Simulation summary

DFT-HSE06 gives V3Mo3Sb2 (R32) (remark: doubtful: it includes the strain energy of another functional's geometry) a heat of formation of -0.19 eV atom⁻¹.
DFT-PBEsol predicts that CaAg6Ga4 (P-6m2, #187) has a heat of formation of -0.17 eV atom⁻¹.
SevenNet-0 (machine-learned potential) gives BaLaNO (Pca21, #29) (remark: doubtful: it relaxed to a cell whose proportions differ from the given one's by over 8%) a heat of formation of -1.95 eV atom⁻¹.
r²SCAN+rVV10 predicts that W2SnTe2S2Se2 (P1, #1) (remark: doubtful: it includes the strain energy of another functional's geometry) has a heat of formation of -0.29 eV atom⁻¹.
OFR2 gives Sn2Sb3O10 (C2/m, #12) (remark: doubtful: it includes the strain energy of another functional's geometry) a heat of formation of -1.41 eV atom⁻¹.
MACE-MPA-0 (machine-learned potential) gives HfTiMoNi (F-43m) a heat of formation of -0.24 eV atom⁻¹.
DFT-r2SCAN predicts that HgIn2PbCl4 (C2/m) has a heat of formation of -0.98 eV atom⁻¹.
MACE-MPA-0 (machine-learned potential) gives Ga4Al3P3Sb4 (R3m, #160) a heat of formation of -0.24 eV atom⁻¹.
DFT-HSE06 predicts that RuZn4 (I4/m) (remark: doubtful: it includes the strain energy of another functional's geometry) has a heat of formation of -0.11 eV atom⁻¹.
rSCAN gives SrHBr2 (Pm, #6) (remark: doubtful: it includes the strain energy of another functional's geometry) a heat of formation of -1.89 eV atom⁻¹.
DFT-r2SCAN predicts that La6RhSn2 (P-62m) has a heat of formation of -0.67 eV atom⁻¹.
DFT-PBEsol predicts that Pt2Co3Ni2Al7 (P2/m, #10) has a heat of formation of -0.72 eV atom⁻¹.